Computed values

Compound	Case	Theory	Remark	log10 of the site-normalized net reaction rate in s⁻¹ at 150 °C, with competing channels neglected	log10 of the site-normalized net reaction rate in s⁻¹ at 250 °C, with competing channels neglected	log10 of the site-normalized net reaction rate in s⁻¹ at 350 °C, with competing channels neglected
a-SiO₂ slab with 4.1 surface OH per nm²	reaction O-H* + HfCpCl3 → O-HfCl3* + CpH (HfCpCl3 = trichloro(cyclopentadienyl)hafnium) at a full inhibitor layer of bis(dimethylamino)dimethylsilane (bound by SiMe2(NMe2)2 + H* → SiC4H12N* + C2H7N; 2.1 per nm²), in-plane cell area 1.45 nm², pressure of the gas 10 Pa	transition-state theory on r²SCAN+rVV10	not checked against measurements; an unconfirmed saddle; one patch of a glass that a learned potential made; the separated products may be too high; the slab has a lower form; with estimated vibrations	-17.7	-14.8	-12.8